First-principles data

rev-vdW-DF2 run on SiIN(C(CH₃)(NCH₃))(CH₃) adsorbed on the mixed Co/Si-terminated CoSi₂(110) surface finished: adsorbate N–Si bond length = 1.71 Å, adsorbate Si–I bond length = 2.50 Å